Relaxed structures from a DFT study of Ti on La's site in La2O3 (P-3m1)

They can include metastable forms and reference structures, such as a clean host or a free molecule. Learned potentials proposed many of the starting structures, and made any amorphous part.

A periodic cell (La47O72Ti, charge -2, net moment 1 μB), relaxed in HSE06:
120
Lattice="0 13.6321 0 11.8057 -6.816 0 0 -6.816 -12.254" pbc="T T T"
O 9.822 -10.245 -12.197
O 7.906 -6.837 -12.237
O 11.804 -6.743 -12.235
O 7.828 -0.042 -12.236
O 1.955 -3.07 -12.112
O 11.51 -0.226 -12.139
La 11.779 -11.33 -10.792
La 3.83 -4.479 -10.835
La 3.946 2.311 -10.755
La 1.873 5.7 -10.811
La 6.013 -7.958 -10.707
La 9.799 -7.909 -10.666
La 7.836 -4.606 -10.71
La 9.821 -1.157 -10.72
La 1.952 -1.117 -10.725
La 5.904 -1.132 -10.729
La 7.888 2.239 -10.732
La 0.01 2.28 -10.731
O 5.752 -5.668 -10.222
O 3.909 4.615 -10.199
O 7.888 -9.173 -10.063
O 1.925 -5.679 -10.132
O 9.879 -5.619 -10.068
O 3.955 -2.264 -10.062
O 7.815 -2.304 -10.065
O 5.897 1.148 -10.074
O 1.985 1.198 -10.077
O 11.773 -9.077 -10.049
O 11.8 -2.296 -10.025
O 9.839 1.145 -10.048
O 3.916 -4.555 -8.342
O 11.784 -4.558 -8.254
O 0.011 -4.542 -8.33
O 7.819 -4.476 -8.289
O 1.995 -1.127 -8.276
O 5.883 -1.099 -8.268
O 9.829 -1.134 -8.251
O 3.946 2.304 -8.336
O 7.877 2.282 -8.254
O 5.826 5.614 -8.316
O 1.931 5.675 -8.318
O 9.919 -7.963 -8.196
La 5.91 -5.723 -7.733
La 9.752 -5.668 -7.663
La 3.949 -2.309 -7.653
La 3.885 4.546 -7.678
La 7.865 4.614 -7.66
La 1.961 7.946 -7.68
La 0.054 -2.292 -7.634
La 11.778 -2.293 -7.622
La 7.841 -2.249 -7.62
La 9.856 1.149 -7.641
La 1.961 1.156 -7.635
La 5.904 1.175 -7.639
O 7.809 -6.819 -6.159
O 1.995 -3.441 -6.161
O 5.871 -3.401 -6.135
O 9.776 -3.402 -6.13
O 7.859 0.013 -6.094
O 3.92 0.074 -6.061
O 2.016 3.338 -6.121
O 5.874 3.402 -6.113
O 9.903 3.376 -6.08
O 0.018 6.847 -6.136
O 3.925 6.785 -6.141
O 0.169 0.013 -6.024
La 9.868 -7.988 -4.632
La 3.953 -4.559 -4.635
La 7.874 -4.556 -4.622
La 9.841 -1.152 -4.604
La 2.007 -1.09 -4.595
La 5.889 -1.109 -4.563
La 3.952 2.248 -4.595
La 7.91 2.268 -4.626
La 1.981 5.69 -4.619
La 5.896 5.661 -4.628
La 0.014 9.089 -4.609
La 0.031 2.232 -4.518
O 9.834 -5.728 -4.024
O 3.955 -2.326 -3.959
O 7.872 -2.285 -3.958
O 7.87 4.537 -3.992
O 0.028 4.552 -4.017
O 5.904 7.941 -3.964
O 1.983 7.959 -3.961
O 0.045 11.368 -3.955
O 9.86 1.117 -3.95
O 5.969 1.169 -3.938
O 3.93 4.528 -3.941
O 2.015 1.134 -3.756
O 7.893 -4.583 -2.183
O 11.619 -4.451 -2.196
O 9.871 -1.15 -2.171
O 7.897 2.269 -2.171
O 9.816 5.643 -2.242
O 1.969 5.715 -2.211
O 5.898 5.676 -2.195
O 0.004 9.095 -2.183
O 3.947 9.087 -2.168
O 5.995 -1.176 -2.131
O 1.959 -1.062 -2.121
O 3.878 2.263 -2.105
Ti 2.714 0.717 -1.901
La 9.884 -5.727 -1.529
La 3.977 -2.256 -1.547
La 7.932 -2.322 -1.507
La 5.92 1.118 -1.541
La 9.866 1.129 -1.504
La 0.043 4.51 -1.516
La 7.856 4.528 -1.52
La 3.911 4.564 -1.51
La 11.784 4.571 -1.51
La 5.911 7.938 -1.525
La 1.971 7.972 -1.522
O 3.747 0.114 -0.336
O 5.868 3.444 -0.059
O 5.946 -3.428 -0.005
O 9.839 3.413 -0.023
O 3.944 6.835 -0.025
O 1.933 10.261 -0.028

A periodic cell (La47O72Ti, charge -1), relaxed in HSE06:
120
Lattice="0 13.6321 0 11.8057 -6.816 0 0 -6.816 -12.254" pbc="T T T"
O 5.945 -10.2 -12.231
O 9.816 -10.203 -12.162
O 7.893 -6.844 -12.233
O 11.782 -6.766 -12.216
O 9.813 -3.429 -12.237
O 7.828 -0.038 -12.226
O 1.989 -3.075 -12.106
O 11.528 -0.226 -12.118
La 11.798 -11.346 -10.794
La 3.86 -4.485 -10.824
La 3.936 2.306 -10.752
La 1.865 5.691 -10.805
La 5.965 -7.986 -10.744
La 9.857 -7.949 -10.71
La 7.845 -4.554 -10.748
La 11.786 -4.554 -10.722
La 1.972 -1.123 -10.719
La 5.911 -1.118 -10.72
La 9.824 -1.15 -10.713
La 7.892 2.277 -10.722
O 5.829 -5.698 -10.186
O 3.915 4.616 -10.176
O 1.941 -5.682 -10.132
O 9.814 -5.677 -10.05
O 3.969 -2.265 -10.053
O 1.977 1.199 -10.078
O 5.905 1.159 -10.074
O 9.836 1.152 -10.055
O 7.883 -9.078 -10.038
O 11.792 -9.088 -10.042
O 7.818 -2.307 -10.044
O 11.798 -2.307 -10.022
O 3.908 -4.547 -8.354
O 5.906 -7.957 -8.337
O 7.831 -4.575 -8.318
O 11.789 -4.56 -8.271
O 0.007 -4.542 -8.332
O 1.988 -1.127 -8.269
O 5.896 -1.106 -8.255
O 3.954 2.315 -8.335
O 7.881 2.283 -8.271
O 1.946 5.67 -8.312
O 9.859 -7.941 -8.231
O 9.828 -1.146 -8.247
La 5.862 -5.68 -7.689
La 3.925 4.564 -7.682
La 1.951 7.947 -7.681
La 9.813 -5.657 -7.621
La 0.032 -2.286 -7.638
La 3.943 -2.299 -7.649
La 7.847 -2.293 -7.623
La 11.794 -2.29 -7.622
La 9.859 1.136 -7.645
La 1.975 1.164 -7.637
La 5.907 1.168 -7.641
La 7.87 4.561 -7.618
O 5.879 -3.454 -6.178
O 1.977 -3.44 -6.159
O 9.779 -3.438 -6.151
O 5.903 3.432 -6.15
O 3.949 6.802 -6.158
O 7.836 -6.829 -6.14
O 7.869 0.011 -6.093
O 3.917 0.078 -6.074
O 2.027 3.338 -6.12
O 9.884 3.39 -6.101
O 0.022 6.843 -6.146
O 0.128 0.024 -6.044
La 9.865 -7.983 -4.617
La 3.951 -4.565 -4.623
La 7.881 -4.571 -4.607
La 2.008 -1.096 -4.602
La 5.899 -1.1 -4.576
La 9.843 -1.149 -4.612
La 3.945 2.249 -4.597
La 7.92 2.262 -4.618
La 1.984 5.684 -4.62
La 5.906 5.663 -4.616
La 0.025 9.092 -4.608
La 0.036 2.229 -4.494
O 9.839 -5.729 -3.993
O 3.961 -2.326 -3.982
O 7.876 -2.292 -3.978
O 9.87 1.117 -3.956
O 5.97 1.173 -3.955
O 0.031 4.547 -4.018
O 7.872 4.534 -3.979
O 5.907 7.938 -3.951
O 1.985 7.956 -3.959
O 0.048 11.369 -3.953
O 3.936 4.528 -3.946
O 2.018 1.128 -3.753
O 7.893 -4.581 -2.162
O 11.619 -4.449 -2.169
O 6 -1.175 -2.156
O 9.873 -1.15 -2.18
O 7.903 2.264 -2.173
O 9.823 5.638 -2.22
O 1.974 5.715 -2.209
O 5.899 5.674 -2.18
O 0.007 9.095 -2.171
O 3.95 9.087 -2.162
O 1.966 -1.066 -2.124
O 3.884 2.26 -2.106
Ti 2.723 0.713 -1.899
La 3.981 -2.254 -1.565
La 5.926 1.112 -1.551
La 9.881 -5.733 -1.513
La 7.934 -2.312 -1.519
La 9.866 1.123 -1.511
La 0.052 4.515 -1.52
La 7.857 4.529 -1.522
La 3.907 4.557 -1.507
La 11.8 4.57 -1.506
La 5.914 7.931 -1.513
La 1.976 7.973 -1.517
O 3.773 0.102 -0.335
O 5.891 3.425 -0.031
O 3.946 6.839 -0.01
O 1.932 10.262 -0.021
